According to PBEsol+SOC, Hf3VCo4 (P4/mmm) has an electronic DOS in a window of about ±0.2 eV centered on the Fermi energy of 1.141 states/eV per atom, a maximum local spin moment of 0.916 Bohr magnetons and a largest single-atom μ_orb (magnitude) of 0.051 Bohr magnetons.
According to HSE06, Sc5Zn4Al intermetallic (No. 123) has an electronic DOS in a window of about ±0.2 eV centered on the Fermi energy of 0.508 states/eV per atom, an arithmetic mean of the Voigt and Reuss shear moduli of 53.29 GPa, a Young's modulus E in the Hill approximation of 130.5 GPa, a C11 of 118.0 GPa, a C12 of 57.41 GPa and a C13 of 62.02 GPa.
According to v2-sregTM, V5Mn4Cu intermetallic (No. 123) (at 9 GPa) has an electronic DOS in a window of about ±0.2 eV centered on the Fermi energy of 0.522 states/eV per atom.
At the PBEsol level, CaSc2Pt3 intermetallic (No. 123) (-1.5% axial strain in the [001] direction) shows an electronic DOS in a window of about ±0.2 eV centered on the Fermi energy of 0.544 states/eV per atom, a strain-induced change in total energy of 1.115 meV/atom and a stress along the uniaxial loading direction (positive for tension) of -1.598 GPa.
According to LDA, Ta3Ni4 intermetallic (No. 139) (+1% axial strain in the [100] direction) has an electronic DOS in a window of about ±0.2 eV centered on the Fermi energy of 0.523 states/eV per atom.
At the OFR2 level, As1 S2 (No. 164) shows an electronic DOS in a window of about ±0.2 eV centered on the Fermi energy of 0.474 states/eV per atom.
According to PBEsol, Hf5Zn3 intermetallic (No. 123) (-1% (001) biaxial strain) has an electronic DOS in a window of about ±0.2 eV centered on the Fermi energy of 0.639 states/eV per atom and a half-trace of the in-plane stress tensor (compression negative) of -0.739 GPa.
According to PBEsol, palladium platinum silicide (PdPt2Si4) (No. 166) (-2.4% (0001) biaxial strain) has an electronic DOS in a window of about ±0.2 eV centered on the Fermi energy of 0.344 states/eV per atom, a strain-induced change in total energy of 18.38 meV/atom and a half-trace of the in-plane stress tensor (compression negative) of -7.818 GPa.